A surface Ir atom (bonded to H and 9 Ir, and to Si of the adsorbate; 1.1 Å below the adsorbate-free surface's top heavy atom; one of 2 alike) beside reacted SiH3 (split into Si (on Ir and O), OH (with O from the slab, with no bond to the surface) and 2 × H (on Ir)) on Ir(111) with a quarter monolayer of O adsorbed at fcc hollows in a (2×2) pattern (surface coverage 0.98 nm⁻²) was studied in r2SCAN+rVV10 (remark: other products may be lower), where its d(Ir–H) equals 1.60 Å, its minimum Ir–Ir bond length equals 2.69 Å, its longest Ir-Ir bond distance equals 2.84 Å and its d(Ir–Si_ads) equals 2.31 Å.